Computed values

the Ru adatom on hcp Ru(10$\bar{1}$1) (unreconstructed, termination with the lowest surface energy) was studied in r2SCAN + transition-state theory with r2SCAN vibrations (remark: this method missed its lab check; uses lower magnetic states in which it wasn't relaxed), where its log10 of the defect's own diffusion coefficient in cm²/s at 300 °C (across [010]) equals -11.5, its log10 of the surface mass-transport diffusivity δD in cm³/s at 100 °C (across [010]) equals -33.6, its log10 of the surface mass-transport diffusivity δD in cm³/s at 300 °C (across [010]) equals -25.3 and its log10 of the surface mass-transport diffusivity δD in cm³/s at 400 °C (across [010]) equals -23.0.
Within B2GP-PLYP-D3(BJ)//ωB97X-D3(BJ), gaseous B(OH2) (name: aquaboron) (remark: not checked against measurements) is found to have an anion vertical detachment energy (the anion is in loosely held pieces) of 2.57 eV.
Within DFT-LDA, polar Pca2₁ orthorhombic HfO$_2$ ((001) orientation, 0% biaxial strain, uniform P reversal, SA pathway (O across the cation planes) via Pbcm) (remark: not checked against measurements) is found to have a switching barrier of 168.7 meV per formula unit and a spontaneous polarization (half the charge switched along c) of 67.4 μC/cm².
CH$_3$C(CH)CH$_3$ adsorbed on Al-terminated γ-TiAl(110) was studied in rev-vdW-DF2 (remark: this method missed its lab check), where its formation energy (against CH4(g) and H2(g)) equals 3.01 eV.
Within ωB97X-D3(BJ), the bimolecular gas-phase O-transfer step from MoI$_4$ + N$_2$O to MoOI$_4$ + N$_2$ is found to have a Hirshfeld charge on the Mo in the first reactant of 0.34 e, a N-O distance (reacting bond in the second reactant) of 1.18 Å, a N-O Mayer bond order (reacting bond in the second reactant) of 1.74 and a Hirshfeld charge on the N at the reaction site in the second reactant of 0.22 e.
Within HISS, a Si dangling bond (backed by three O) with added F near the interface of SiO2 on Si(110) (4.3 Å into the amorphous SiO2 from interface 2) (remark: one site in one model; the site was built around H, so may be tight; a lower structure may be missing; not checked against measurements) is found to have a passivation reaction energy (negative if exothermic) exchanging atoms with F2 molecules (Fermi level at mid-gap of Si) of -6.04 eV and a passivation reaction energy (negative if exothermic) from HF, releasing 1/2 H2 (Fermi level at mid-gap of Si) of -3.00 eV.
Ge substituting for Si ($\mathrm{Ge_{Si}}$) in fluorite-type CoSi$_2$ in #225 was studied in DFT (PBEsol) (remark: not checked against measurements), where its isotropic principal value of the elastic dipole (positive if it expands the crystal) equals 3.3 eV.
Within ωB97M-V//ωB97X-D3(BJ), the dissociative attachment process e + TeO$_2$ → O + TeO⁻ in the gas phase (remark: not checked against measurements; unsure, as CCSD(T) disagrees) is found to have a thermochemical threshold energy at 0 K of 1.83 eV.
The reaction [C4H10O3P]* + MoOCl4 → Cl* + [C4H10O3P]MoOCl3* at a full inhibitor layer of butylphosphonic acid (bound by BuPO3H2 → PC4H10O3* + ½ H2; 5.4 per nm²), less one molecule per cell, on pristine W(110) (1.48 nm² surface unit cell) was studied in r2SCAN+rVV10 (remark: not checked against measurements; from a constrained structure, not a true saddle; the adsorbed precursor is ionized, so this holds only at about one per cell; the reference layer relaxed to a lower form), where its activation barrier (from the adsorbed state) equals 1.16 eV.
Within rev-vdW-DF2, the reaction CH* → C* + H* on Al-terminated Al3Ta(110) (remark: not checked against measurements) is found to have a reaction energy (each species adsorbed separately) of 1.21 eV.
Within r2SCAN + Boltzmann transport with a constant relaxation time, L12 ZrRh3 in Pm-3m (r2SCAN structure) (remark: this method missed its lab check on Hall coefficients for a constant mean free path) is found to have an ordinary weak-field Hall coefficient at 295 K (negative if electron-like) of 1.81 ×10⁻¹⁰ m³/C.
Within r2SCAN meta-GGA, interstitial Pd ($\mathrm{Pd_{i}}$) in Pd$_2$Si in #189 (remark: not checked against measurements; the vibrations may not be converged with the k-points; the crystal distorts easily, so it may depend on the cell; may be far off, as the crystal is nearly unstable) is found to have a Vineyard attempt frequency (in the basal plane) of 0.36 THz.
Within r2SCAN meta-GGA, P substituting for Al at the (211) twin boundary in θ-CuAl2 (substituting on the most open Al site, one solute atom per 0.74 nm²) (remark: not checked against measurements) is found to have a segregation energy from a substitutional site in bulk CuAl2 (negative if bound) of 0.16 eV.
surface decomposition of Ir(CH$_2$CHCHCH$_2$)* to Ir* + CH$_2$CHCHCH$_2$* over Ir(211) was studied in optB88-vdW//rev-vdW-DF2 (remark: this method puts whole depositions too far uphill), where its reaction energy (each species adsorbed separately) equals -0.06 eV.
the reaction BaF$_2$(g) + e⁻ → BaF⁺(g) + F(g) + 2e⁻ was studied in r2SCAN-D4//ωB97X-D3(BJ) (remark: not checked against measurements), where its thermochemical threshold energy at 0 K equals 10.76 eV.
the process Ti(NH$_2$)I$_4$(a) → Ti(HI)(NH)I$_3$(a) at the N/Ti-terminated TiN(100) surface was studied in r2SCAN+rVV10//rev-vdW-DF2 (remark: this method puts whole depositions too far uphill), where its reaction energy (each species adsorbed separately) equals 1.11 eV.
a normal Si-Si bond near the interface between SiO$_2$ and Si$_{0.5}$Ge$_{0.5}$(001) strained to the Si lattice constant (1.6 Å into the Si0.5Ge0.5 from interface 1, at a site bonded to 1 Ge + 1 O + 2 Si, Fermi level at the VBM of Si0.5Ge0.5) was studied in r2SCAN meta-GGA (remark: one site in one model; not checked against measurements), where its formation energy from the neutral site as built (charge +1) equals 1.56 eV and its formation energy from the neutral site as built (charge 0) equals 0.00 eV.
Within r2SCAN ΔSCF, a Zn atom (neighbours O at 2.02, 2.08, 2.19 and 2.40 Å; H at 1.58 Å; nearest metal Zn at 2.81 Å; 1.58 Å from the defect) at interstitial H (charge -1; as H on metal; nearest metals Zn at 1.6 Å, Ga at 2.2 Å, Zn at 2.7 Å, Ga at 2.9 Å and In at 3.0 Å) in amorphous 1:3:2 indium-gallium-zinc oxide (remark: not checked against measurements; a learned potential made the glass; usually not the lowest form at this charge; without the cell's charged background, about 0.2 eV higher per unit of positive charge) is found to have a core-level Zn 2p binding-energy shift (relative to its element's mean in the defect-free film) of -0.26 eV.
Within optB88-vdW//rev-vdW-DF2, the reaction NH3* + O* → NH2* + OH* on Ni/Si-terminated NiSi(010) (axes b < a < c) (remark: the same calculation in rev-vdW-DF2 missed its lab check) is found to have an activation barrier from the separately adsorbed reactants of 0.50 eV.
Within r2SCAN+rVV10, one H2O molecule in Si$_2$N$_2$O (amorphous) (solute at rest in its lowest-energy site in one amorphous cell, centred 2.05 Å from the nearest atom of the solute-free host, minimum solute–host separation r(O–Si) = 1.91 Å) (remark: a learned potential made the glass; for the intact gas, which may also react with the glass) is found to have a Bader charge of the molecule of 0.00 e, a longest bond length in the molecule of 0.983 Å, a largest displacement of an atom of the glass of 0.36 Å and a strain energy of the glass of 1.25 eV.
Within r2SCAN meta-GGA, Mn at the coincidence-site interface formed by joining Cu(111) to W(110) (minimum-energy site, one solute / 1.11 nm², 10:8 surface supercell match, θ = 5.3°, W strains -0.3% and -2.3%) (remark: an idealized interface, with no sites tried inside the W) is found to have a shortest Mn-Cu distance from the solute of 2.48 Å, a shortest Mn-W distance from the solute of 2.67 Å, a Bader charge of the Mn solute of 0.57 e, a Hirshfeld magnetic moment of the Mn solute of 3.63 μB and a Voronoi volume of the Mn solute of 12.9 Å³.
Within rev-vdW-DF2, the reaction CH3N(C)CH2CCH2* + O* → CH3N(C)CH2CCH* + OH* on Ni(111) (remark: not checked against measurements) is found to have a reaction energy (each species adsorbed separately) of -0.54 eV.
TiSi$_2$ in #70 (C54, lattice parameters b < a < c, pure shear stress on (011) in the [01$\bar{1}$] direction) was studied in r2SCAN meta-GGA (remark: past the first instability in r2SCAN), where its true shear stress (at 21% shear strain) equals 21.8 GPa, its true shear stress (at 24.5% shear strain) equals 22.6 GPa, its true shear stress (at 28% shear strain) equals 22.4 GPa and its true shear stress (at 31.5% shear strain) equals 21.8 GPa.
Within HSE06 hybrid DFT, the Li–Li complex ($\mathrm{Li_{Zn}}$–$\mathrm{Li_{Zn}}$) in InGaZnO$_4$ in #10 (ordered cations, ground-state configuration in each charge state) (remark: the pair may not be bound; not checked against measurements) is found to have a transition level above valence band (-1/-2) of 1.28 eV, a pressure coefficient of the transition level's height above the valence band (-1/-2) of -13 meV/GPa and a pressure coefficient of the transition level's depth below the conduction band (-1/-2) of 36 meV/GPa.
Within HSE06 hybrid DFT, an O vacancy with added SH near the interface of amorphous Al$_2$O$_3$ on amorphous InGaZnO$_4$ (0.6 Å from interface 1 on the amorphous Al$_2$O$_3$ side) (remark: one site in one model; a lower structure may be missing; the passivant doesn't stay bonded at the defect; not checked against measurements) is found to have a binding energy (positive if bound) relative to a free SH radical (charge +2 before and after) of -0.78 eV and a binding energy (positive if bound) relative to a free SH radical (Fermi level at mid-gap of amorphous InGaZnO4) of 0.51 eV.
Within r2SCAN-D4/SMD//B3LYP-D4, the aqueous oxidation of the Si-Si bond of SiH(OH)-SiH2 in the ring SiH(OH)(SiH2)4 (a cluster model of amorphous silicon) by peracetic acid (1 M etchant, +3 explicit H2O, multi-step oxidation) (remark: this method missed its lab check; the change with temperature is unreliable) is found to have a log10 of the Eyring rate per bond in s⁻¹ (80 °C, 1 mol/L of etchant) of 0.9.
gaseous BMe3(AsH3) (name: (arsine)trimethylboron) was studied in ωB97X-D3(BJ), where its B-C distance (center to ligand) equals 1.577 Å, its B-As distance equals 3.367 Å, its smallest As-B-C angle equals 80 degrees, its largest As-B-C angle equals 105 degrees, its smallest C-B-C angle equals 120 degrees and its largest C-B-C angle equals 121 degrees.
the gas-phase formation of RhH(acac)(CH$_3$)(CO) from Rh(acac)(CO) and CH$_4$ via oxidative addition (acac: acetylacetonate) was studied in ωB97X-D3(BJ) (remark: a species has a lower, rearranged form), where its Hirshfeld charge on the Rh in the product equals 0.42 e.
the (110) surface of anatase (I41/amd) TiO2 (with water at a chemical potential of -1.0 eV from a free molecule's energy at 0 K, lowest termination found) was studied in r2SCAN+rVV10 (remark: not checked against measurements), where its water coverage equals 3.9 H2O per nm².
Within r2SCAN meta-GGA, V_O near the a-HfO$_2$/a-SiO$_2$ interface (5.5 Å into the amorphous HfO2 from interface 1, total charge +2, reaction: H in the O vacancy + H on a nearby anion → the vacancy + H2) (remark: one path at one site in one model; the products have a lower arrangement; not checked against measurements) is found to have a reverse barrier of 0.30 eV and a reaction energy (final less initial state) of 0.64 eV.
Within rev-vdW-DF2//r2SCAN+rVV10, the reaction 1/2 S2(g) → S(surface) on S-covered Cu(110) at a coverage of 16.7 S atoms/nm², starting from the clean surface (surface unit cell of 0.72 nm²) (remark: r2SCAN+rVV10 missed its lab check; a rebuilt layer, which a real surface needn't reach) is found to have a mean reaction energy (from zero up to this coverage) of -1.57 eV and a mean reaction energy (from 11.2 per nm² up to this coverage) of -1.20 eV.
gaseous GaH2Cl (name: chlorodihydridogallium) was studied in B2GP-PLYP-D3(BJ)//ωB97X-D3(BJ) (remark: not checked against measurements), where its adiabatic ionization energy equals 10.64 eV, its vertical electron affinity equals 0.14 eV, its adiabatic electron affinity equals 0.66 eV and its anion vertical detachment energy equals 1.64 eV.